## diamond cubic Si, complex formed by a single vacancy and an interstitial fluorine atom, charge -1, spin 1, about C3v symmetry, nucleus: Si with 4 Si at 2.36 to 2.37 Å, 2.36 Å from the atom with the most spin, mean of 6 alike
r²SCAN on HSE06 geometries results
remark: rough, as it's sensitive to the k-mesh; the isotropic part lacks core polarization
Si-29 contact hyperfine constant: -5.51 MHz
A_dip(²⁹Si) (A∥ = A_iso + 2A_dip): -1.65 MHz